DFT results

## bare alpha-Al$_2$O$_3$ (0001), F atom (bonded to C, and to Al of the surface; one of 2 alike) of intact adsorbed hexafluoroacetylacetone (enol), coverage 0.73 per nm²
r²SCAN ΔSCF on r²SCAN+rVV10 geometries results
remark: its lab check passed, but had no case like this; at best metastable, as a reacted form is lower; a bond of the surface opens
F 1s BE (vs. E$_{vac}$ of the adsorbate-free surface, one-point calibration to experiment): 693.78 eV

## SiO$_2$(101) (α-cristobalite, 4.9 Si–CH$_3$ nm⁻²), F atom (bonded to Si of the surface) of reacted NF3 (split into CH3F2N (with CH3 from the slab, with no bond to the surface) and F (on Si)), coverage 0.61 per nm²
HSE06 ΔSCF on r²SCAN+rVV10 geometries results
remark: its lab check passed, but had no case like this; other products may be lower
F 1s BE (vs. E$_{vac}$ of the adsorbate-free surface, one-point calibration to experiment): 691.51 eV

## clean m-HfO$_2$($\bar{1}$11), F atom (in F3Si; bonded to Si; one of 2 alike) of reacted SiF4 (split into F3Si (on Hf and O) and F (on Hf)), coverage 0.76 per nm²
PBEsol ΔSCF on r²SCAN+rVV10 geometries results
remark: its lab check passed, but had no case like this; other products may be lower
F 1s BE (vs. E$_{vac}$ of the adsorbate-free surface, one-point calibration to experiment): 692.65 eV